Computed values

V2Pt3Zn (space group #123) (+0.8% (110) biaxial strain) was studied in PET-OMat-S (machine-learned potential), where its volume equals 15 Å³ per atom.
Within HSE06 hybrid DFT, NaHgF3 (space group R3c) is found to have a volume of 15 Å³ per atom.